With PBEsol, we obtain for a 2D form of SnAsSe3 (+1.2% in-plane uniaxial strain perpendicular to the shortest lattice vector) an electron affinity of 4.52 eV.